Simulation summary

* NbWRu2Ni2 (space group Imm2): TM density of electronic states g(E) within roughly 0.2 eV on either side of the Fermi level 1.266 states/eV per atom